[r²SCAN+rVV10] Br4 Cl2 Cs2 Zr1 [C2/m]: mean electron mass = 2.80 m_e
[r2SCAN] Bi2ZnO5 [Pbca]: mean electron mass = 0.43 m_e
[r2SCAN] Al1 Cu1 Se4 Sn1 [Imma]: mean electron mass = 0.23 m_e
[r²SCAN+U] BaFe2(PO4)2 [P1]: mean electron mass = 14.00 m_e
[r²SCAN+rVV10] Ba2MgAs2 [Cmc21]: mean electron mass = 0.45 m_e
[r²SCAN+rVV10] Cs1 I3 Li1 Rb1 [Cmcm]: mean electron mass = 0.35 m_e
[r2SCAN] AcSnRuO6 [P-31c]: mean electron mass = 3.70 m_e
[r²SCAN+rVV10] Tl4PuS4 [C2/m]: mean electron mass = 6.30 m_e
[r²SCAN+rVV10] C6H12N2O7P2 [P-1]: mean electron mass = 14.00 m_e
[r2SCAN] Li1 O4 Rb1 Te1 [I-4]: mean electron mass = 0.73 m_e
[r2SCAN] H1 O1 Sc1 [F-43m]: mean electron mass = 0.93 m_e
[r2SCAN] Hg1 Mg1 P4 Si2 [I-4]: mean electron mass = 0.35 m_e